{"compound": "Cu3Co2Ti3", "space_group": "P-62m, hexagonal", "system": "Ag substituting for Cu, 1 in every 9 substituted", "method": "DFT (LDA)", "remark": "doubtful: it includes the strain energy of another functional's geometry", "substitutional energy [eV]": 0.16}
{"compound": "GaAl2AsSb2", "space_group": "I-4m2", "system": "Sn substituting for Ga, 1 in 5", "method": "PBEsol+D3", "remark": "doubtful: it includes the strain energy of another functional's geometry", "substitutional energy [eV]": 1.09}
{"compound": "UNi4In", "space_group": "F-43m", "system": "Cd substituting for In, 1 in 4", "method": "PET-OMat-S (machine-learned potential)", "substitutional energy [eV]": 0.14}
{"compound": "ZnSiO3 ilmenite", "system": "Na substituting for Zn, 1 in every 8 substituted", "method": "DFT (LDA)", "remark": "doubtful: it includes the strain energy of another functional's geometry", "substitutional energy [eV]": 1.65}
{"compound": "In7Te10", "space_group": "R32, rhombohedral", "system": "Fe substituting for In (site 1 of 3), 1 in every 14 substituted", "method": "r2SCAN+rVV10", "substitutional energy [eV]": 1.83}
{"compound": "Sr2Pd5Au5", "space_group": "Pmmm", "system": "In substituting for Au (12-fold site), 1 in 10", "method": "r2SCAN+SOC", "remark": "doubtful: it includes the strain energy of another functional's geometry", "substitutional energy [eV]": -0.50}
{"compound": "Mo2Zr2C3", "space_group": "P-1, triclinic", "system": "Cl substituting for C (next to 3 Mo and 3 Zr), 1 in every 15 substituted", "method": "optPBE-vdW", "remark": "doubtful: it includes the strain energy of another functional's geometry", "substitutional energy [eV]": 2.49}
{"compound": "Ti3AlC2", "space_group": "P63/mmc", "system": "Cl substituting for C, 1 in 16", "method": "DFT-HSE06", "substitutional energy [eV]": 2.18}
{"compound": "A15 IrMo3", "system": "Pt substituting for Ir, 1 in every 8 substituted", "method": "DFT (LDA)", "remark": "doubtful: it includes the strain energy of another functional's geometry", "substitutional energy [eV]": -0.05}
{"compound": "eta-carbide-type Cu3Ti3O", "system": "Cl substituting for O, 1 in every 4 substituted", "method": "MACE-MPA-0 (machine-learned potential)", "substitutional energy [eV]": 4.78}
{"compound": "PtLaMgGe2", "space_group": "I-4m2, tetragonal", "system": "Co substituting for Pt, 1 in every 5 substituted", "method": "DFT-r2SCAN", "substitutional energy [eV]": 2.03}
{"compound": "In2Pd3PtY2", "space_group": "P3m1, trigonal", "system": "Cd substituting for In (next to 6 Pd), 1 in every 8 substituted", "method": "PET-MAD-S 1.6 (machine-learned potential)", "substitutional energy [eV]": 0.54}
{"compound": "ScIn3Ga4N8", "space_group": "Pm", "system": "C substituting for N (site 8 of 8), 1 in 16", "method": "DFT-HSE06", "remark": "doubtful: it includes the strain energy of another functional's geometry", "substitutional energy [eV]": 3.57}
{"compound": "Al2Cu2PdIrTi2", "space_group": "P-4m2, tetragonal", "system": "Fe substituting for Pd, 1 in every 4 substituted", "method": "DFT-HSE06", "remark": "doubtful: it includes the strain energy of another functional's geometry", "substitutional energy [eV]": 2.54}
{"compound": "Pb3MgS4", "space_group": "C2/m, monoclinic", "system": "Sb substituting for Mg, 1 in every 6 substituted", "method": "DFT (LDA)", "remark": "doubtful: it includes the strain energy of another functional's geometry", "substitutional energy [eV]": 2.87}
{"compound": "CmSe2", "space_group": "P4/nmm, tetragonal", "system": "Br substituting for Se (8-fold site), 1 in every 16 substituted", "method": "DFT-PBEsol", "substitutional energy [eV]": -0.11}
{"compound": "Nb3ZrMg4N8", "space_group": "R-3m, rhombohedral", "system": "Pb substituting for Nb, 1 in every 6 substituted", "method": "MACE-MPA-0 (machine-learned potential)", "substitutional energy [eV]": 5.46}
{"compound": "ZrScSi", "space_group": "P31m, trigonal", "system": "Ge substituting for Si (next to 6 Sc and 3 Zr), 1 in every 18 substituted", "method": "r2SCAN-L", "remark": "doubtful: it includes the strain energy of another functional's geometry", "substitutional energy [eV]": -0.11}
{"compound": "CuPd2Co3Se8", "space_group": "R3m, rhombohedral", "system": "Bi substituting for Pd (4-fold site), 1 in every 4 substituted", "method": "vdW-DF-cx", "remark": "doubtful: it includes the strain energy of another functional's geometry", "substitutional energy [eV]": 1.30}
{"compound": "AgBC4N4", "space_group": "P-43m, cubic", "system": "Cr substituting for B, 1 in every 4 substituted", "method": "WC", "remark": "doubtful: it includes the strain energy of another functional's geometry", "substitutional energy [eV]": 3.63}
{"compound": "Hf3TiO8", "space_group": "P-43m", "system": "F substituting for O (3-fold site), 1 in 16", "method": "SevenNet-0 (machine-learned potential)", "substitutional energy [eV]": 0.66}
{"compound": "GeBi4STe6", "space_group": "P-3m1, trigonal", "system": "Se substituting for Te (site 3 of 3), 1 in every 18 substituted", "method": "SevenNet-0 (machine-learned potential)", "remark": "doubtful: it includes the strain energy of another functional's geometry", "substitutional energy [eV]": -0.22}
{"compound": "GaInScN3", "space_group": "P-3m1, trigonal", "system": "Ti substituting for Sc, 1 in every 8 substituted", "method": "DFT (LDA)", "remark": "doubtful: it includes the strain energy of another functional's geometry", "substitutional energy [eV]": 1.37}
{"compound": "orthorhombic CaGeO3 perovskite", "system": "Sn substituting for Ge, 1 in every 8 substituted", "method": "mBEEF", "remark": "doubtful: it includes the strain energy of another functional's geometry", "substitutional energy [eV]": 0.18}